Calculated properties

r2SCAN+rVV10 predicts that a surface Hf atom (bonded to 6 O, and to F of the adsorbate; 2.0 Å below the adsorbate-free surface's top heavy atom; one of 2 alike) beside intact adsorbed MoF6 on hydroxylated m-HfO₂(1̄11) surface with terminal OH, bridging OH and H₂O coverages of 2.3, 2.3 and 2.3 nm⁻² (θ = 0.76 nm⁻²) (remark: a bond of the surface opens) has a shortest Hf–O bond of 1.98 Å, a distance from Hf to its farthest bonded O neighbor of 2.33 Å and an interatomic distance of the Hf-F bond (substrate to adsorbate) of 2.09 Å.